r2SCAN meta-GGA predicts that a Ga atom (bonded to 4 O; 3.79 Å from the defect) at an O vacancy (charge 0; the missing O was bonded to 1 In, 1 Ga and 1 Zn; nearest metals Zn at 1.7 Å, Ga at 1.7 Å, In at 2.5 Å, Ga at 2.6 Å and In at 2.9 Å) in amorphous-phase InGaZnO₄ (remark: not checked against measurements; a learned potential made the glass; includes a lasting rearrangement of the glass; with the core hole its sign may differ) has a ΔEB(Ga 1s, initial state) with respect to the pristine-film Ga average of -0.14 eV and an initial-state Ga 1s core-level binding energy shift relative to the same atom in the defect-free structure of -0.20 eV.